Simulation summary

When gaseous GeMe3(NiPr2) (name: (diisopropylamino)trimethylgermane) is calculated with ωB97M-V//ωB97X-D3(BJ), the weight of N-centered 2p orbitals in the vertical-ionization hole orbital is 72 %, the weight of C-centered 2p orbitals in the vertical-ionization hole orbital is 19 %, the weight of C-centered 2s orbitals in the vertical-ionization hole orbital is 4 % and the RMS radius of the vertically ionized orbital is 1.7 Å.